Simulation summary

| formula | space group | system | functional | result |
|---|---|---|---|---|
| TiNb3C2N2 | #139 | - | PBEsol | formation energy -1.07 eV/atom |
| L12 PdCu3 | - | arsenic incorporated on the copper sublattice, As doping level: 16.7% | rVV10 | density of states within about 0.4 eV of the Fermi level 0.394 states/eV per atom |
| In2GaAlS6(110) surface | #15 | film 8.3 angstroms in thickness | HSE06 | mean distance to the nearest neighbour 2.287 Å; distance between the film's outermost nuclei 7.564 Å; shortest distance between two atoms 2.191 Å |
| Hf2Ti4In3 | C2/m | (100) surface, 6.9 Å film | HSE06 | work function 4.00 eV |